Calculated properties

r2SCAN meta-GGA run on Ca2MgRh4Ge3 (space group P-4m2) finished: average net Bader charge per Ca atom = 1.43 e, average net Bader charge per Mg atom = 1.54 e, average net Bader charge per Rh atom = -1.04 e, average net Bader charge per Ge atom = -0.08 e
r2SCAN meta-GGA run on MnNiSb6 (space group C2/m) finished: average net Bader charge per Mn atom = 0.56 e, average net Bader charge per Ni atom = -0.23 e, average net Bader charge per Sb atom = -0.05 e
r2SCAN meta-GGA run on Sr3In11 (space group Immm) finished: average net Bader charge per Sr atom = 1.36 e, average net Bader charge per In atom = -0.37 e
r2SCAN meta-GGA run on Pt2GaBi (space group P21/m) finished: average net Bader charge per Pt atom = -0.74 e, average net Bader charge per Ga atom = 0.82 e, average net Bader charge per Bi atom = 0.67 e